Computed values

Formula	Symmetry	Functional	Fermi-level density of states [per eV per atom]
strontium platinum bismuth nitride Sr2PtBiN	P4/mmm, No. 123	r2SCAN+rVV10	0.26
intermetallic Hf2Pt	I4/mmm, No. 139	DFT (r2SCAN)	0.47
SrZn4Si3	P4/mmm	DFT (r2SCAN)	0.24
Zr6TiGa2	P-62m	DFT (r2SCAN)	0.78
Pd3PtBi4	Cm	DFT (r2SCAN)	0.42
uranium manganese phosphide U2Mn12P7	P-6, No. 174	DFT (r2SCAN)	0.70
intermetallic Sr3Mg2Bi4	C2/m, No. 12	r2SCAN+rVV10	0.59
Cu2HgSnTeSe3	Cm, No. 8	r2SCAN+rVV10	0.017
Ba2AgAl3Ge4	P-4m2	DFT (r2SCAN)	0.20
intermetallic V12NiAl3	Pmmm, No. 47	DFT (r2SCAN)	1.19
intermetallic Ba2Zn2In	Immm, No. 71	DFT (r2SCAN)	0.72
Cu8ZnGe2	Immm	DFT (r2SCAN)	0.29
barium ruthenium iridium oxide Ba2RuIr3O12	Cm, No. 8	DFT (r2SCAN)	0.25
intermetallic Sc5CoPt2In2	P4/mbm, No. 127	DFT (r2SCAN)	0.58
Sr3LaNi2O8	Amm2	r2SCAN+U	0.071
bismuth indium telluride Bi2In2Te5	P-3m1, No. 164	r2SCAN+rVV10	0.46